Computed values

monoclinic BaSn₂O₃ (C2/c, no. 15), at 0.5 GPa by HSE06 => longest Sn bond length in the first coordination shell 2.098 Å, volume change -1.270 %
orthorhombic ZnSnSCl₂ (Cmcm, no. 63), -1.6% uniaxial strain along [001] by r²SCAN+rVV10 => longest Sn bond length in the first coordination shell 2.831 Å, mean transverse strain ε_trans 0.581 %
Rh10SnGe5 (Pm), +1.5% biaxial strain in the (001) plane by r2SCAN => longest Sn bond length in the first coordination shell 3.200 Å, relative change in the (001) interplanar spacing -1.716 %
orthorhombic cadmium tin arsenide (Ama2, no. 40), -1.5% biaxial strain in the (001) plane by r2SCAN => longest Sn bond length in the first coordination shell 2.717 Å, relative change in the (001) interplanar spacing 1.839 %
monoclinic Sn₇S₂Se₂Te₃ (C2/m, no. 12), +3% uniaxial strain along [100] by PBEsol => longest Sn bond length in the first coordination shell 3.386 Å, mean transverse strain ε_trans -0.457 %
orthorhombic calcium orthostannate (Pbam, no. 55), +3% biaxial strain in the (100) plane by HSE06 => longest Sn bond length in the first coordination shell 2.168 Å, relative change in the (100) interplanar spacing -1.674 %
orthorhombic ordered SnS₀.₂Te₀.₈ (Imm2, no. 44), -1.5% biaxial strain in the (100) plane by r2SCAN => longest Sn bond length in the first coordination shell 3.642 Å, relative change in the (100) interplanar spacing 0.886 %
V4W4Sn (Imm2), at 2 GPa by r2SCAN => longest Sn bond length in the first coordination shell 3.266 Å, volume change -0.887 %
triclinic ZnSnGePAs (P1, no. 1), -1% biaxial strain in the (001) plane by r2SCAN => longest Sn bond length in the first coordination shell 2.673 Å, relative change in the (001) interplanar spacing 0.525 %
HfSn3O8 (P2), at 6 GPa by r2SCAN => longest Sn bond length in the first coordination shell 2.104 Å, volume change -2.834 %
SnGeSi4N8 (Pm), -1% uniaxial strain along [100] by r2SCAN => longest Sn bond length in the first coordination shell 2.018 Å
monoclinic ordered Cd₂Sn₀.₅Si₀.₅O₄ (P2/m, no. 10), at 6 GPa by r2SCAN => longest Sn bond length in the first coordination shell 2.062 Å, volume change -3.350 %
orthorhombic PbSnMgTe₃ (Imm2, no. 44), +2% biaxial strain in the (100) plane by HSE06 => longest Sn bond length in the first coordination shell 3.329 Å, relative change in the (100) interplanar spacing -1.253 %
orthorhombic Pb₂ZrSnO₆ (Pmm2, no. 25), +1% biaxial strain in the (001) plane by HSE06 => longest Sn bond length in the first coordination shell 2.108 Å, relative change in the (001) interplanar spacing -0.800 %
orthorhombic Sr₄Ag₃Sn (Pmm2, no. 25) by r2SCAN => longest Sn bond length in the first coordination shell 2.949 Å
HfZrSn2S8 (C2/m), -1.2% biaxial strain in the (001) plane by r2SCAN => longest Sn bond length in the first coordination shell 2.613 Å, relative change in the (001) interplanar spacing 0.518 %
monoclinic Ta₂SnO₆ (C2/m, no. 12), -0.8% biaxial strain in the (001) plane by r2SCAN => longest Sn bond length in the first coordination shell 2.491 Å, relative change in the (001) interplanar spacing 0.789 %
orthorhombic ordered Sn₃Te₀.₅Se₀.₅ (Pmm2, no. 25) by PBEsol => longest Sn bond length in the first coordination shell 3.132 Å
alpha-tin monosulfide, +1.6% biaxial strain in the (001) plane by r2SCAN => longest Sn bond length in the first coordination shell 2.663 Å, relative change in the (001) interplanar spacing -2.213 %
YCuSnS3 (P21/m), -1.5% biaxial strain in the (001) plane by HSE06 => longest Sn bond length in the first coordination shell 2.705 Å, relative change in the (001) interplanar spacing 1.095 %
Sc4Sn3Ge (Pmm2) by r2SCAN => longest Sn bond length in the first coordination shell 3.244 Å
orthorhombic Cd₂Pb₃Sn₃S₈ (Pmm2, no. 25), +0.5% uniaxial strain along [100] by r2SCAN => longest Sn bond length in the first coordination shell 3.182 Å, mean transverse strain ε_trans -0.160 %
orthorhombic ordered Sn₀.₇₅Si₀.₂₅ (Imm2, no. 44), at 1.5 GPa by r2SCAN => longest Sn bond length in the first coordination shell 2.828 Å, volume change -2.736 %
orthorhombic V₂MoSn (Ama2, no. 40), -1.5% biaxial strain in the (010) plane by r2SCAN => longest Sn bond length in the first coordination shell 2.853 Å, relative change in the (010) interplanar spacing 1.503 %
MnP-type PdSn, -0.8% uniaxial strain along [010] by r2SCAN => longest Sn bond length in the first coordination shell 2.822 Å, mean transverse strain ε_trans 0.377 %
monoclinic NiAgSn₂ (P2₁/m, no. 11), -3% uniaxial strain along [010] by PBEsol => longest Sn bond length in the first coordination shell 3.424 Å, mean transverse strain ε_trans 1.629 %
monoclinic Hf₂Ti₂SnS₁₀ (C2/m, no. 12), at 2 GPa by r²SCAN+D3(BJ) => longest Sn bond length in the first coordination shell 2.573 Å, volume change -4.926 %
monoclinic Y₃Co₂Sn₃ (C2/m, no. 12), -2.25% biaxial strain in the (001) plane by r2SCAN => longest Sn bond length in the first coordination shell 3.421 Å, relative change in the (001) interplanar spacing 1.730 %
monoclinic Ni₃Sn₄ (C2/m, no. 12), -1.2% uniaxial strain along [100] by r2SCAN => longest Sn bond length in the first coordination shell 2.930 Å, mean transverse strain ε_trans 0.303 %
Cd2SnPbPAs3 (P1), +1% biaxial strain in the (001) plane by PBEsol => longest Sn bond length in the first coordination shell 2.633 Å, relative change in the (001) interplanar spacing -1.213 %
monoclinic Sn₃PbO₈ (Pm, no. 6), -1% biaxial strain in the (001) plane by r2SCAN => longest Sn bond length in the first coordination shell 2.421 Å, relative change in the (001) interplanar spacing 1.760 %
orthorhombic ordered Sn₀.₅Ge₀.₅Se₀.₅Te₀.₅ (Pmmm, no. 47), at 1 GPa by r2SCAN => longest Sn bond length in the first coordination shell 2.991 Å, volume change -1.781 %